DFT results

A surface Ti atom (bonded to 5 N, and to C of the adsorbate; 0.1 Å above the adsorbate-free surface's top heavy atom) beside the adsorbed product of the step AlEt3 → AlEt2* + Et* on pristine TiN (100) facet (surface coverage 0.86 nm⁻²) was studied in r2SCAN on r2SCAN+rVV10 geometries (remark: the product may have lower forms), where its ground-state Bader charge of Ti equals 1.92 e and its QTAIM charge of Ti in the presence of the core hole, including the hole's charge equals 1.54 e.